Calculated properties

| Crystal | Symmetry | System | Method | Remark | Substitution energy [eV] |
|---|---|---|---|---|---|
| K₃Ni₂F₇ | No. 139 | oxygen incorporated on the fluorine sublattice (site 3 of 3), site fraction 1/14 | DFT (r2SCAN) | not the ground state | 3.17 |
| alpha-SnS | No. 62 | arsenic incorporated on the tin sublattice, site fraction 1/16 | hybrid DFT (HSE06) | doubtful: it includes the strain energy of another functional's geometry | 1.91 |
| SnSb₂Te₄ | No. 166 | vanadium incorporated on the antimony sublattice, site fraction 1/8 | r2SCAN+rVV10 | - | -0.80 |
| LiN3 | R-3m | O substituting for N (1-fold site), 1 in 24 | MACE-MPA-0 (machine-learned potential) | doubtful: the cell's symmetry or starting geometry may have kept it from a lower structure | -0.45 |
| Ba₂Au₄Sn₃Sb | No. 21 | cesium incorporated on the barium sublattice, site fraction 1/6 | hybrid DFT (HSE06) | - | 2.26 |
| Sn₂InSbTe₅ | No. 4 | mercury incorporated on the antimony sublattice, site fraction 1/4 | rVV10 | - | 0.88 |
| CuGe₂As₃ | No. 8 | sulfur incorporated on the arsenic sublattice (next to 2 Cu and 2 Ge), site fraction 1/15 | DFT (LDA) | - | -0.44 |
| Ti2Mo2Ru | I4/mmm | Sc substituting for Ti, 1 in 10 | DFT (r2SCAN) | - | 0.73 |
| AuInSn | No. 131 | magnesium incorporated on the tin sublattice, site fraction 1/8 | DFT-PBEsol | doubtful | -0.69 |
| Ta₅Si₃ | No. 69 | aluminum incorporated on the silicon sublattice (10-fold site), site fraction 1/12 | DFT (r2SCAN) | - | 0.58 |
| BeAg2SiSe4 | I-4 | Zn substituting for Ag (site 1 of 2), 1 in 10 | PET-OMat-S+D3(BJ) (machine-learned potential) | - | -0.15 |
| spinel Mg₂GeO₄ | - | strontium incorporated on the magnesium sublattice, site fraction 1/8 | DFT (r2SCAN) | doubtful | 2.23 |
| Bi2Te3-type In₂Te₃ | - | scandium incorporated on the indium sublattice, site fraction 1/14 | SevenNet-0 (machine-learned potential) | doubtful: it includes the strain energy of another functional's geometry | -2.42 |
| B1 CaO | - | silver incorporated on the calcium sublattice, site fraction 1/27 | vdW-DF-cx | doubtful: it includes the strain energy of another functional's geometry | 6.42 |
| Zn₄Se₃Te | No. 38 | antimony incorporated on the tellurium sublattice, site fraction 1/4 | optB88-vdW | doubtful: it includes the strain energy of another functional's geometry | 1.54 |
| Y₂Pt₉Sb | No. 123 | arsenic incorporated on the antimony sublattice, site fraction 1/4 | DFT (r2SCAN) | - | 0.89 |